Simulation summary

crystal  space group  case  theory  ρ (paramagnetic, DMFT, T = 1200 K) [micro-ohm cm]  paramagnetic DMFT Seebeck coefficient at 1200 K [μV K⁻¹]
Fe3Al  Fm-3m  double counting: fixed, bands: r2scan, kelvin: 1200  r²SCAN+DMFT at 1200 K with a fixed double counting, paramagnetic, with an assumed rate for phonons  217  -25